Relaxed structures from a DFT study of an O vacancy near the interface of Si2N2O on Si(001)

They can include metastable forms and reference structures, such as a clean host or a free molecule. Learned potentials proposed many of the starting structures, and made any amorphous part.

A periodic cell (H8N50O24Si161, charge +1, net moment 1 μB), relaxed in r2SCAN:
243
Lattice="11.5491 0 0 0 11.5491 0 -0.0578 0.2343 28.0609" pbc="T T T"
O 7.357 7.476 0.089
N 11.33 0.239 0.162
N 3.506 3.338 0.358
Si 9.496 3.919 0.712
Si 6.543 11.491 0.667
Si 1.386 0.338 0.887
Si 5.107 3.706 0.916
Si 5.899 7.635 0.861
Si 1.369 7.769 0.903
Si 9.704 0.104 0.978
Si 10.48 7.809 0.988
Si 2.079 4.026 1.139
Si 1.901 9.81 2.034
Si 5.819 1.816 2.101
Si 9.624 5.873 2.079
Si 5.968 9.649 2.093
Si 9.528 2.068 2.244
Si 5.589 5.714 2.183
Si 9.76 9.678 2.246
Si 1.674 2.088 2.409
Si 1.924 5.983 2.364
Si 7.645 5.814 3.447
Si 3.901 9.759 3.373
Si 3.811 1.919 3.48
Si 7.628 1.991 3.588
Si 11.475 5.776 3.598
Si 7.789 9.621 3.567
Si 0.095 9.75 3.612
Si 11.361 2.044 3.738
Si 3.829 5.929 3.688
Si 3.829 0.046 4.881
Si 3.833 3.88 4.868
Si 7.669 3.935 4.9
Si 7.683 7.705 4.911
Si 11.533 7.767 4.914
Si 3.867 7.898 4.912
Si 7.699 11.583 4.909
Si 11.511 0.077 5.009
Si 11.476 3.946 5.049
Si 1.926 0.072 6.293
Si 5.756 0.061 6.255
Si 1.928 3.893 6.272
Si 5.739 3.933 6.254
Si 9.541 3.933 6.34
Si 9.603 7.749 6.296
Si 1.924 7.786 6.269
Si 5.768 7.803 6.298
Si 9.578 11.596 6.334
Si 5.753 2.003 7.618
Si 1.937 5.827 7.611
Si 5.732 5.842 7.636
Si 1.92 1.994 7.656
Si 9.58 1.991 7.673
Si 9.585 5.839 7.689
Si 1.897 9.698 7.653
Si 5.76 9.724 7.663
Si 9.574 9.675 7.683
Si -0.019 1.997 9.006
Si 3.838 2.014 9.009
Si 7.652 2.002 9.018
Si 0.009 5.798 8.983
Si 3.819 5.818 9.015
Si 7.646 5.833 9.026
Si 3.826 9.712 9.021
Si 11.528 9.688 9.018
Si 7.655 9.72 9.053
Si 0.003 7.721 10.321
Si 3.823 7.755 10.336
Si 3.826 0.109 10.385
Si 7.654 0.113 10.413
Si -0.008 3.899 10.404
Si 3.812 3.906 10.418
Si 7.655 3.902 10.412
Si 7.638 7.763 10.357
Si -0.018 11.632 10.371
Si 9.609 7.727 11.63
Si 9.611 0.103 11.729
Si 5.718 7.725 11.713
Si 1.911 7.756 11.698
Si 1.9 0.138 11.752
Si 5.725 0.119 11.785
Si 1.892 3.899 11.823
Si 5.728 3.883 11.791
Si 9.604 3.893 11.764
Si 9.615 9.647 12.949
Si 1.897 9.708 13.001
Si 5.687 9.667 13.006
Si 5.736 5.814 13.118
Si 1.923 5.877 13.123
Si 9.565 5.864 13.055
Si 9.653 1.98 13.176
Si 1.893 1.991 13.262
Si 5.713 2.013 13.254
Si 7.668 9.55 14.219
Si 11.511 9.812 14.312
Si 11.48 5.991 14.385
Si 3.778 9.67 14.378
Si 7.727 1.936 14.521
Si 3.849 5.805 14.525
Si 7.669 5.786 14.467
Si -0.03 2.037 14.679
Si 3.791 1.978 14.713
Si 7.647 11.374 15.607
Si 7.512 7.749 15.749
Si 11.489 7.961 15.714
Si 0.028 4.185 15.833
Si 3.798 7.782 15.782
Si 7.811 3.894 15.888
Si 3.799 11.437 15.921
Si 11.441 11.511 15.943
Si 3.803 3.999 16.084
Si 9.46 8.271 16.921
Si 5.839 10.684 16.924
Si 1.847 7.876 17.088
Si 5.892 3.69 17.21
Si 5.624 8.121 17.227
Si 9.375 11.181 17.159
Si 9.756 4.403 17.282
Si 1.808 4.65 17.331
Si 1.828 11.121 17.261
O 9.293 1.068 17.991
N 1.686 6.312 18.034
N 1.9 9.458 17.977
N 9.11 9.64 18.055
N 6.091 2.237 18.267
H 10.103 3.417 18.325
O 1.482 3.523 18.495
Si 9.858 6.526 18.5
H 7.57 6.812 18.485
N 1.93 0.678 18.604
N 6.321 4.754 18.588
Si 6.161 0.532 18.729
N 8.346 7.213 18.998
Si 1.726 2.222 19.422
Si 5.478 6.031 19.388
Si 8.857 1.498 19.484
Si 6.658 3.322 19.496
Si 8.304 8.901 19.485
N 11.037 7.075 19.64
N 4.866 11.246 19.61
Si 3.32 0.364 19.71
Si 1.142 6.573 19.688
Si 1.662 9.478 19.682
N 7.513 0.504 19.865
O 6.817 9.402 19.924
N 3.378 2.075 19.95
N 8.251 3.057 19.964
N 4.091 5.178 19.966
O 0.078 9.677 20.016
N 2.112 7.933 20.336
O 10.136 1.201 20.431
Si 4.121 3.433 20.647
N 2.523 10.648 20.601
Si 10.857 8.436 20.729
O 5.718 3.187 20.827
N 1.335 5.335 20.79
O 6.278 6.548 20.756
Si 5.514 10.042 20.752
N 0.819 2.506 20.94
N 9.229 8.787 20.926
Si 3 5.502 21.24
N 4.73 8.616 21.415
Si 7.511 0.356 21.585
Si 10.854 2.09 21.592
Si 8.442 3.293 21.689
O 10.055 3.521 21.781
Si 1.35 3.917 21.791
Si 3.084 8.156 21.812
N 3.072 3.907 21.862
N 6.045 11.156 21.985
H 7.694 4.459 22.135
Si 5.921 7.472 22.078
O -0.016 8.215 22.184
Si 2.429 10.802 22.278
N 8.737 10.991 22.317
N 8.054 1.787 22.478
N 3.059 6.607 22.513
Si 8.689 9.308 22.479
O 3.627 0.21 22.687
N 7.172 8.495 22.729
O 1.082 11.446 22.837
N 2.603 9.285 22.989
Si 5.141 0.35 23.211
N 10.76 1.442 23.21
Si 9.15 0.729 23.404
N 5.176 2.062 23.369
H 6.057 2.553 23.439
N 0.815 4.276 23.43
N 5.395 6.394 23.43
H 6.796 8.81 23.625
O 7.956 6.076 23.845
Si 11.104 8.088 23.75
Si 0.822 1.106 23.89
N 2.208 2.147 23.949
N 10.539 6.511 23.928
N 9.736 9.137 23.906
Si 3.788 5.993 23.984
Si 3.882 2.625 24.299
N 3.503 4.334 24.432
Si 11.322 5.114 24.418
Si 6.535 5.98 24.591
Si 2.199 9.381 24.648
Si 1.897 3.7 24.674
Si 9.213 5.953 24.811
N 0.887 8.232 24.842
N 5.401 11.372 24.804
H 1.782 10.717 24.947
N 8.521 11.578 24.891
N 9.877 4.364 25.004
H 5.224 10.422 25.104
O 6.554 4.482 25.213
Si 9.208 10.048 25.276
O 0.572 0.735 25.449
N 3.222 6.809 25.397
O 6.435 7.131 25.749
O 3.457 9.319 25.743
N 0.686 5.539 25.861
Si 1.523 6.994 25.868
N 4.13 2.088 25.964
Si 5.417 0.982 26.067
N 6.862 1.965 26.132
O 8.08 9.202 26.1
O 8.916 6.695 26.227
N 9.794 1.75 26.312
N 1.638 3.25 26.334
O 10.42 10.504 26.269
Si 8.257 0.993 26.361
Si 9.762 3.446 26.436
Si 10.981 0.492 26.538
Si 6.875 3.634 26.588
Si 7.699 7.714 26.592
Si 3.558 7.961 26.649
Si 2.945 2.44 27.144
Si 0.801 4.429 27.256
N 8.37 3.894 27.354
N 1.997 7.676 27.387
O 5.449 11.661 27.452
O 5.78 4.244 27.568
H 10.02 8.185 27.636
N 10.788 3.996 27.686
O 4.724 8.035 27.727
O 2.411 1.018 27.783
N 8.144 0.295 27.995

A periodic cell (H8N50O24Si161), relaxed in r2SCAN:
243
Lattice="11.5491 0 0 0 11.5491 0 -0.0578 0.2343 28.0609" pbc="T T T"
O 7.365 7.455 0.083
N 11.333 0.234 0.159
N 3.512 3.333 0.356
Si 9.502 3.911 0.707
Si 6.549 11.485 0.662
Si 1.387 0.333 0.887
Si 5.114 3.698 0.914
Si 5.911 7.623 0.862
Si 1.376 7.761 0.9
Si 9.706 0.098 0.973
Si 10.483 7.803 0.988
Si 2.084 4.019 1.137
Si 1.898 9.805 2.035
Si 5.818 1.808 2.103
Si 9.621 5.866 2.077
Si 5.97 9.642 2.09
Si 9.524 2.062 2.243
Si 5.589 5.706 2.187
Si 9.757 9.674 2.245
Si 1.671 2.084 2.41
Si 1.921 5.975 2.366
Si 3.898 9.754 3.374
Si 3.806 1.915 3.485
Si 7.642 5.807 3.454
Si 7.623 1.987 3.592
Si 11.469 5.773 3.599
Si 7.785 9.619 3.571
Si 0.089 9.747 3.614
Si 11.355 2.041 3.739
Si 3.825 5.924 3.691
Si 3.818 0.042 4.886
Si 3.821 3.877 4.875
Si 7.656 3.93 4.911
Si 7.671 7.703 4.916
Si 11.521 7.766 4.917
Si 3.856 7.894 4.915
Si 7.687 11.581 4.918
Si 11.499 0.075 5.013
Si 11.46 3.944 5.052
Si 1.911 0.071 6.3
Si 5.74 0.059 6.267
Si 1.91 3.893 6.277
Si 5.722 3.928 6.269
Si 9.528 3.93 6.35
Si 9.591 7.748 6.303
Si 1.909 7.785 6.273
Si 5.754 7.801 6.306
Si 9.566 11.594 6.343
Si 5.726 1.999 7.639
Si 1.914 5.828 7.616
Si 5.71 5.842 7.648
Si 1.893 1.995 7.661
Si 9.559 1.99 7.686
Si 9.566 5.839 7.699
Si 1.876 9.697 7.662
Si 5.738 9.722 7.676
Si 9.556 9.674 7.694
Si 3.799 2.012 9.027
Si 7.63 2.001 9.035
Si 11.507 1.995 9.022
Si -0.012 5.801 8.995
Si 3.79 5.823 9.023
Si 7.625 5.834 9.037
Si 3.8 9.712 9.035
Si 11.508 9.687 9.032
Si 7.635 9.719 9.065
Si 11.525 7.721 10.34
Si 3.771 0.107 10.406
Si 7.627 0.11 10.43
Si 3.773 3.914 10.429
Si 7.63 3.905 10.426
Si 11.515 3.903 10.417
Si 3.786 7.755 10.354
Si 7.614 7.764 10.372
Si 11.503 11.63 10.389
Si 5.686 7.727 11.721
Si 9.582 7.728 11.652
Si 1.879 7.755 11.728
Si 1.85 0.11 11.801
Si 5.679 0.134 11.781
Si 9.586 0.097 11.752
Si 1.858 3.907 11.846
Si 5.692 3.897 11.795
Si 9.579 3.901 11.78
Si 9.578 9.644 12.979
Si 5.62 9.685 12.989
Si 5.708 5.821 13.135
Si 9.538 5.869 13.082
Si 1.805 9.68 13.076
Si 5.68 2.029 13.25
Si 9.632 1.985 13.186
Si 1.874 5.883 13.161
Si 1.863 1.994 13.277
Si 7.593 9.58 14.187
Si 11.436 6.008 14.442
Si 3.732 9.664 14.392
Si 11.419 9.719 14.434
Si 7.693 1.976 14.511
Si 3.818 5.81 14.541
Si 7.64 5.801 14.492
Si 3.768 1.98 14.721
Si 11.496 2.051 14.697
Si 7.6 11.411 15.568
Si 7.408 7.799 15.708
Si 3.735 7.785 15.805
Si 7.836 3.91 15.912
Si -0.005 4.195 15.867
Si 11.29 7.889 15.912
Si 3.781 11.433 15.93
Si 11.421 11.524 15.948
Si 3.801 3.997 16.095
Si 5.825 10.674 16.925
Si 1.774 7.861 17.101
Si 9.18 8.271 17.118
Si 9.339 11.277 17.108
Si 5.909 3.684 17.206
Si 5.579 8.08 17.247
Si 1.803 4.652 17.336
Si 1.809 11.116 17.268
Si 9.758 4.441 17.363
O 9.248 1.148 17.953
N 1.883 9.455 17.982
N 9.046 9.815 18.029
N 1.718 6.299 18.054
H 10.116 3.302 18.235
N 6.104 2.227 18.266
O 1.487 3.515 18.496
N 1.941 0.673 18.61
N 6.349 4.737 18.582
N 8.609 7.457 18.565
Si 6.176 0.523 18.723
Si 9.633 6.195 19.109
Si 5.558 6.064 19.344
Si 1.746 2.219 19.419
Si 8.362 8.947 19.437
Si 8.865 1.504 19.472
Si 6.674 3.313 19.492
N 4.884 11.24 19.617
Si 3.337 0.361 19.707
Si 1.155 6.559 19.698
N 11.071 7.043 19.683
Si 1.662 9.472 19.687
N 7.533 0.491 19.859
N 3.402 2.077 19.94
O 6.854 9.388 19.922
N 8.256 3.04 19.978
N 4.17 5.2 19.987
O 0.08 9.67 20.034
H 9.034 5.514 20.266
N 2.125 7.932 20.344
O 10.158 1.2 20.406
Si 4.157 3.438 20.634
N 2.537 10.643 20.599
O 6.381 6.582 20.711
Si 10.879 8.404 20.729
Si 5.546 10.023 20.736
O 5.744 3.164 20.831
N 1.387 5.312 20.785
N 0.847 2.496 20.948
N 9.229 8.721 20.918
Si 3.047 5.497 21.234
N 4.756 8.595 21.399
Si 7.536 0.333 21.572
Si 10.874 2.078 21.579
Si 8.454 3.271 21.693
O 10.068 3.499 21.79
Si 1.393 3.908 21.788
Si 3.107 8.147 21.805
N 3.117 3.899 21.863
Si 5.96 7.46 22.047
N 6.071 11.135 21.984
H 7.702 4.42 22.171
O 0.003 8.242 22.201
Si 2.457 10.792 22.274
N 8.768 10.966 22.299
N 8.073 1.759 22.477
N 3.073 6.601 22.515
Si 8.707 9.282 22.466
O 3.65 0.208 22.682
N 7.189 8.485 22.732
O 1.109 11.425 22.847
N 2.644 9.279 22.992
Si 5.167 0.336 23.202
N 10.781 1.419 23.198
Si 9.172 0.705 23.39
N 5.204 2.047 23.378
H 6.081 2.547 23.424
N 0.842 4.271 23.43
N 5.419 6.372 23.403
H 6.794 8.82 23.611
O 7.981 6.065 23.839
Si 11.123 8.088 23.755
Si 0.839 1.092 23.884
N 2.226 2.135 23.949
N 10.564 6.507 23.928
N 9.742 9.12 23.913
Si 3.809 5.984 23.973
Si 3.902 2.615 24.291
N 3.524 4.325 24.436
Si 11.347 5.107 24.413
Si 6.554 5.97 24.572
Si 2.227 9.375 24.645
Si 1.918 3.688 24.669
Si 9.236 5.948 24.807
N 0.909 8.232 24.846
N 5.414 11.358 24.801
N 8.534 11.565 24.883
N 9.899 4.358 25.002
H 1.815 10.712 24.953
H 5.226 10.411 25.102
O 6.57 4.477 25.208
Si 9.214 10.035 25.274
O 0.583 0.726 25.447
N 3.243 6.798 25.394
O 6.449 7.12 25.733
O 3.48 9.31 25.748
N 0.697 5.539 25.866
Si 1.542 6.989 25.866
N 4.139 2.078 25.963
Si 5.426 0.973 26.059
N 6.872 1.956 26.126
O 8.086 9.195 26.108
O 8.929 6.688 26.222
Si 8.266 0.983 26.348
N 9.802 1.742 26.306
N 1.648 3.244 26.331
O 10.426 10.495 26.269
Si 9.775 3.438 26.431
Si 10.988 0.484 26.532
Si 6.885 3.626 26.581
Si 7.707 7.702 26.584
Si 3.576 7.948 26.647
Si 2.954 2.433 27.14
N 8.381 3.888 27.346
Si 0.81 4.424 27.252
N 2.015 7.666 27.388
O 5.456 11.655 27.447
O 5.792 4.231 27.568
H 10.021 8.181 27.637
N 10.798 3.986 27.685
O 4.74 8.021 27.727
O 2.415 1.015 27.786
N 8.149 0.289 27.987

A periodic cell (H8N50O24Si161, charge +1, net moment 1 μB), relaxed in r2SCAN:
243
Lattice="11.5491 0 0 0 11.5491 0 -0.0578 0.2343 28.0609" pbc="T T T"
O 7.366 7.456 0.084
N 11.333 0.236 0.161
N 3.51 3.334 0.359
Si 9.501 3.913 0.702
Si 6.552 11.486 0.658
Si 1.387 0.336 0.886
Si 5.111 3.697 0.915
Si 5.913 7.623 0.858
Si 1.377 7.762 0.897
Si 9.707 0.1 0.971
Si 10.482 7.806 0.989
Si 2.082 4.023 1.134
Si 1.899 9.805 2.039
Si 5.816 1.807 2.11
Si 9.623 5.867 2.08
Si 5.97 9.643 2.093
Si 9.525 2.066 2.246
Si 5.593 5.707 2.19
Si 9.759 9.675 2.248
Si 1.675 2.088 2.414
Si 1.922 5.978 2.367
Si 3.9 9.755 3.374
Si 3.807 1.912 3.488
Si 7.644 5.808 3.455
Si 7.625 1.987 3.594
Si 11.47 5.776 3.6
Si 7.786 9.621 3.57
Si 0.091 9.749 3.616
Si 11.358 2.041 3.74
Si 3.827 5.923 3.69
Si 3.821 0.041 4.893
Si 3.821 3.877 4.881
Si 7.656 3.932 4.915
Si 7.674 7.704 4.918
Si 11.522 7.767 4.922
Si 3.856 7.894 4.917
Si 7.688 11.581 4.923
Si 11.501 0.076 5.019
Si 11.463 3.947 5.057
Si 1.914 0.071 6.303
Si 5.743 0.06 6.27
Si 1.913 3.891 6.281
Si 5.724 3.926 6.272
Si 9.591 7.75 6.304
Si 1.911 7.786 6.274
Si 5.756 7.802 6.304
Si 9.567 11.595 6.346
Si 9.529 3.928 6.351
Si 5.726 1.998 7.644
Si 1.913 5.83 7.62
Si 5.711 5.843 7.649
Si 1.894 1.993 7.666
Si 9.56 1.99 7.689
Si 9.567 5.841 7.699
Si 1.878 9.696 7.664
Si 5.739 9.72 7.677
Si 9.558 9.675 7.696
Si 3.801 2.011 9.03
Si 7.631 2.001 9.037
Si 11.508 1.995 9.023
Si -0.013 5.8 8.995
Si 3.794 5.821 9.024
Si 7.626 5.831 9.036
Si 3.803 9.711 9.035
Si 11.509 9.687 9.033
Si 7.636 9.719 9.065
Si 11.525 7.722 10.338
Si 3.771 0.103 10.406
Si 7.627 0.109 10.43
Si 3.773 3.913 10.43
Si 7.63 3.906 10.427
Si 11.515 3.903 10.415
Si 3.787 7.756 10.352
Si 7.616 7.764 10.37
Si 11.503 11.63 10.389
Si 5.689 7.724 11.721
Si 9.583 7.725 11.652
Si 1.879 7.754 11.726
Si 1.85 0.111 11.8
Si 5.68 0.133 11.782
Si 1.858 3.907 11.844
Si 5.693 3.896 11.796
Si 9.581 3.9 11.779
Si 9.586 11.646 11.752
Si 9.575 9.644 12.975
Si 5.619 9.683 12.988
Si 5.709 5.82 13.134
Si 9.537 5.867 13.081
Si 1.804 9.68 13.069
Si 5.679 2.026 13.248
Si 9.63 1.986 13.183
Si 1.874 5.882 13.156
Si 1.863 1.994 13.274
Si 7.596 9.574 14.192
Si 11.438 6.006 14.442
Si 3.727 9.662 14.392
Si 11.42 9.719 14.434
Si 7.693 1.975 14.511
Si 3.815 5.811 14.54
Si 7.641 5.797 14.494
Si 3.765 1.981 14.721
Si 11.496 2.052 14.695
Si 7.594 11.41 15.565
Si 7.402 7.793 15.709
Si 3.737 7.784 15.803
Si 7.836 3.907 15.913
Si -0.009 4.194 15.866
Si 11.287 7.889 15.906
Si 3.78 11.433 15.925
Si 11.418 11.527 15.941
Si 3.8 3.997 16.092
Si 5.821 10.672 16.927
Si 1.773 7.861 17.104
Si 9.179 8.27 17.12
Si 9.337 11.276 17.11
Si 5.906 3.681 17.209
Si 1.801 4.654 17.339
Si 5.577 8.077 17.254
Si 1.804 11.116 17.271
Si 9.758 4.439 17.367
O 9.244 1.147 17.949
N 1.877 9.455 17.978
N 9.044 9.813 18.024
N 1.715 6.301 18.052
H 10.119 3.295 18.231
N 6.103 2.226 18.264
O 1.488 3.514 18.493
N 1.94 0.674 18.607
N 6.348 4.736 18.58
N 8.608 7.456 18.564
Si 6.176 0.523 18.726
Si 9.631 6.194 19.115
Si 1.745 2.22 19.42
Si 5.557 6.059 19.35
Si 8.36 8.945 19.44
Si 8.865 1.504 19.472
Si 6.674 3.312 19.492
N 4.883 11.238 19.614
Si 3.337 0.36 19.707
Si 1.154 6.56 19.702
N 11.07 7.043 19.681
Si 1.659 9.472 19.689
N 7.533 0.49 19.857
N 3.402 2.077 19.936
O 6.851 9.387 19.916
N 8.257 3.04 19.975
N 4.168 5.199 19.985
O 0.076 9.669 20.027
H 9.031 5.513 20.27
N 2.124 7.932 20.343
O 10.16 1.199 20.401
Si 4.156 3.435 20.634
N 2.534 10.644 20.597
O 6.382 6.581 20.71
Si 10.877 8.405 20.729
Si 5.545 10.022 20.736
O 5.744 3.162 20.829
N 1.388 5.311 20.783
N 0.847 2.496 20.945
N 9.228 8.72 20.917
Si 3.047 5.496 21.235
N 4.756 8.593 21.396
Si 7.536 0.332 21.572
Si 10.874 2.076 21.576
Si 8.455 3.272 21.692
O 10.069 3.499 21.786
Si 1.392 3.906 21.789
Si 3.107 8.147 21.806
N 3.116 3.898 21.862
Si 5.96 7.459 22.048
N 6.071 11.134 21.982
H 7.703 4.422 22.168
O 0.003 8.245 22.199
Si 2.457 10.793 22.273
N 8.769 10.965 22.297
N 8.074 1.758 22.474
N 3.071 6.601 22.515
Si 8.706 9.282 22.467
O 3.651 0.211 22.673
N 7.188 8.485 22.73
O 1.108 11.424 22.847
N 2.647 9.28 22.992
Si 5.166 0.336 23.2
N 10.781 1.419 23.196
Si 9.173 0.705 23.387
N 5.205 2.047 23.378
H 6.083 2.547 23.423
N 0.842 4.271 23.43
N 5.419 6.373 23.403
H 6.791 8.823 23.608
O 7.98 6.065 23.84
Si 11.124 8.09 23.755
Si 0.839 1.092 23.883
N 2.227 2.134 23.948
N 10.565 6.508 23.927
N 9.742 9.12 23.914
Si 3.808 5.984 23.973
Si 3.903 2.616 24.289
N 3.524 4.325 24.435
Si 11.346 5.109 24.412
Si 6.553 5.971 24.572
Si 2.229 9.378 24.645
Si 1.919 3.687 24.667
Si 9.236 5.951 24.806
N 0.909 8.235 24.846
N 5.412 11.358 24.799
N 8.535 11.565 24.882
N 9.899 4.36 25.002
H 1.821 10.716 24.953
H 5.226 10.41 25.101
O 6.566 4.478 25.211
Si 9.215 10.035 25.274
O 0.583 0.727 25.447
N 3.242 6.797 25.395
O 6.448 7.121 25.735
O 3.481 9.309 25.749
N 0.694 5.542 25.866
Si 1.541 6.991 25.864
N 4.14 2.08 25.963
Si 5.426 0.973 26.056
N 6.872 1.956 26.128
O 8.086 9.199 26.111
O 8.931 6.691 26.222
Si 8.267 0.984 26.344
N 9.802 1.743 26.309
N 1.648 3.246 26.33
O 10.424 10.497 26.274
Si 9.775 3.44 26.429
Si 10.988 0.484 26.53
Si 6.885 3.626 26.581
Si 7.707 7.704 26.583
Si 3.577 7.948 26.646
Si 2.954 2.435 27.137
Si 0.809 4.427 27.248
N 8.381 3.889 27.347
N 2.015 7.667 27.389
O 5.457 11.658 27.449
O 5.794 4.226 27.573
H 10.018 8.182 27.64
N 10.799 3.986 27.687
O 4.738 8.019 27.731
O 2.417 1.019 27.79
N 8.151 0.291 27.991

A periodic cell (H8N50O24Si161, charge +2), relaxed in r2SCAN:
243
Lattice="11.5491 0 0 0 11.5491 0 -0.0578 0.2343 28.0609" pbc="T T T"
O 7.363 7.462 0.112
N 11.324 0.226 0.172
N 3.504 3.328 0.361
Si 9.489 3.904 0.718
Si 6.543 11.473 0.672
Si 1.381 0.326 0.9
Si 5.107 3.696 0.917
Si 5.904 7.625 0.884
Si 1.359 7.768 0.921
Si 9.698 0.095 0.988
Si 10.471 7.808 0.996
Si 2.08 4.019 1.147
Si 1.897 9.809 2.045
Si 5.818 1.808 2.101
Si 9.617 5.868 2.078
Si 5.968 9.645 2.105
Si 5.591 5.703 2.192
Si 9.521 2.062 2.252
Si 9.753 9.676 2.256
Si 1.67 2.085 2.415
Si 1.922 5.98 2.37
Si 3.9 9.767 3.375
Si 3.81 1.924 3.48
Si 7.645 5.816 3.455
Si 7.621 1.996 3.593
Si 11.468 5.783 3.595
Si 7.786 9.63 3.578
Si 0.09 9.758 3.616
Si 11.355 2.052 3.741
Si 3.829 5.936 3.689
Si 7.695 0.045 4.919
Si 3.829 0.056 4.882
Si 3.833 3.89 4.864
Si 7.666 3.941 4.908
Si 7.679 7.715 4.914
Si 11.528 7.778 4.911
Si 3.867 7.91 4.908
Si 11.507 0.088 5.011
Si 11.47 3.959 5.046
Si 1.924 0.09 6.288
Si 5.751 0.078 6.261
Si 9.578 0.065 6.338
Si 1.925 3.917 6.258
Si 5.733 3.948 6.259
Si 9.543 3.949 6.343
Si 1.922 7.809 6.257
Si 5.764 7.821 6.298
Si 9.601 7.769 6.293
Si 1.917 2.022 7.635
Si 5.743 2.022 7.625
Si 1.937 5.855 7.592
Si 5.727 5.864 7.634
Si 1.895 9.719 7.647
Si 9.583 2.01 7.676
Si 9.582 5.865 7.683
Si 5.755 9.743 7.667
Si 9.574 9.695 7.685
Si -0.003 2.03 8.996
Si 3.815 2.045 9.005
Si 7.652 2.034 9.013
Si 0.013 5.838 8.96
Si 3.809 5.851 9.002
Si 7.644 5.863 9.018
Si -0.018 9.716 9.017
Si 3.818 9.74 9.021
Si 7.655 9.749 9.053
Si 0.002 7.749 10.318
Si 3.809 7.782 10.332
Si 0.001 0.117 10.363
Si 3.794 0.142 10.38
Si 7.66 0.148 10.406
Si -0.005 3.949 10.373
Si 3.789 3.948 10.404
Si 7.653 3.939 10.402
Si 7.642 7.793 10.352
Si 9.612 7.76 11.63
Si 5.706 0.196 11.743
Si 9.635 0.172 11.706
Si 9.617 3.951 11.73
Si 1.909 7.77 11.709
Si 5.712 7.762 11.694
Si 1.896 0.144 11.797
Si 1.871 3.946 11.809
Si 5.709 3.934 11.76
Si 5.681 9.739 12.929
Si 9.684 9.714 12.898
Si 9.679 2.06 13.144
Si 1.888 5.906 13.147
Si 5.732 5.857 13.1
Si 9.574 5.896 13.057
Si 1.841 9.687 13.056
Si 1.867 2.051 13.242
Si 5.701 2.083 13.228
Si 7.699 9.745 14.06
Si 7.661 5.828 14.447
Si 11.457 6.009 14.439
Si 3.815 9.748 14.366
Si 11.467 9.738 14.426
Si 7.741 2.111 14.453
Si 3.853 5.818 14.512
Si -0.031 2.077 14.683
Si 3.759 2.071 14.67
Si 7.548 7.912 15.505
Si 7.706 11.564 15.467
Si 3.653 7.784 15.76
Si 7.841 3.982 15.939
Si 0.011 4.198 15.873
Si 11.289 7.897 15.893
Si 11.436 11.543 15.935
Si 3.717 11.556 15.867
Si 3.805 4.037 16.107
Si 5.63 8.653 16.534
Si 5.846 10.998 16.711
Si 1.735 7.86 17.138
Si 9.188 8.311 17.102
Si 9.355 11.299 17.094
Si 5.903 3.682 17.234
Si 1.797 11.11 17.273
Si 9.774 4.451 17.364
Si 1.807 4.639 17.355
O 9.249 1.151 17.961
N 1.882 9.446 17.993
N 9.027 9.838 18.011
N 1.719 6.29 18.075
H 10.095 3.308 18.243
N 6.071 2.206 18.277
O 1.55 3.49 18.521
N 8.597 7.465 18.517
N 1.947 0.649 18.618
Si 6.16 0.487 18.72
N 6.394 4.701 18.674
Si 9.614 6.194 19.083
Si 1.747 2.181 19.445
Si 8.343 8.94 19.42
Si 8.872 1.445 19.491
Si 6.69 3.195 19.52
N 4.871 11.165 19.561
Si 3.326 0.29 19.711
Si 1.136 6.527 19.725
N 11.05 7.014 19.69
Si 1.644 9.435 19.703
Si 5.643 5.631 19.813
N 7.512 0.451 19.854
O 6.806 9.32 19.868
N 3.393 1.989 20.012
N 8.267 2.98 20.001
O 0.06 9.634 20.027
N 4.119 5.096 20.101
H 8.974 5.518 20.223
O 10.152 1.116 20.421
N 2.108 7.893 20.362
N 2.529 10.592 20.61
Si 10.85 8.379 20.738
Si 5.528 9.976 20.722
Si 4.116 3.293 20.777
N 1.359 5.265 20.808
N 0.822 2.446 20.947
O 5.741 3.139 20.864
O 6.424 6.529 20.868
N 9.195 8.701 20.911
Si 2.982 5.429 21.332
N 4.746 8.54 21.41
Si 7.511 0.3 21.583
Si 10.862 2.001 21.593
Si 8.462 3.229 21.721
O 10.075 3.44 21.788
Si 1.319 3.851 21.822
Si 3.085 8.108 21.827
N 3.046 3.828 21.93
N 6.034 11.109 21.962
H 7.724 4.398 22.177
Si 5.928 7.478 22.182
O -0.023 8.218 22.203
Si 2.438 10.759 22.288
N 8.746 10.941 22.302
N 8.05 1.725 22.488
Si 8.702 9.264 22.482
N 3.05 6.566 22.56
O 3.626 0.19 22.666
N 7.168 8.506 22.784
O 1.088 11.396 22.846
N 2.639 9.248 23.004
Si 5.138 0.315 23.201
N 10.761 1.37 23.213
Si 9.149 0.669 23.413
N 5.16 2.036 23.352
H 6.047 2.507 23.489
N 0.799 4.229 23.453
N 5.388 6.367 23.468
H 6.803 8.886 23.66
Si 11.111 8.067 23.769
Si 0.822 1.051 23.907
O 7.95 6.061 23.86
N 10.544 6.488 23.938
N 9.736 9.107 23.919
N 2.2 2.102 23.969
Si 3.779 5.959 24.04
Si 3.872 2.583 24.318
Si 11.319 5.089 24.438
N 3.494 4.296 24.458
Si 6.539 5.945 24.624
Si 1.885 3.656 24.696
Si 2.219 9.351 24.663
Si 9.214 5.935 24.823
N 5.396 11.344 24.794
N 0.899 8.21 24.853
H 1.819 10.696 24.947
N 8.51 11.536 24.893
N 9.87 4.342 25.012
H 5.215 10.395 25.097
O 6.556 4.437 25.208
Si 9.2 10.012 25.291
N 3.223 6.777 25.439
O 0.572 0.683 25.463
O 6.432 7.082 25.787
O 3.475 9.288 25.754
N 0.686 5.516 25.875
Si 1.52 6.974 25.896
N 4.129 2.053 25.975
Si 5.415 0.946 26.074
N 6.857 1.931 26.126
O 8.063 9.169 26.103
O 8.919 6.672 26.24
N 9.791 1.721 26.3
O 10.406 10.474 26.285
Si 8.255 0.963 26.362
N 1.627 3.216 26.351
Si 9.757 3.416 26.443
Si 10.974 0.462 26.551
Si 6.871 3.598 26.595
Si 7.698 7.685 26.616
Si 3.558 7.942 26.682
Si 2.945 2.417 27.161
Si 0.794 4.404 27.272
N 8.364 3.861 27.359
N 1.99 7.671 27.406
O 5.453 11.622 27.452
O 5.773 4.223 27.562
H 10.015 8.188 27.643
N 10.781 3.971 27.692
O 2.415 0.997 27.799
O 4.726 8.022 27.752
N 8.143 0.28 27.998
